Computed values

orthorhombic GaKH2 (Cmcm) | DFT (PBEsol) | volume 17.6 Å³/atom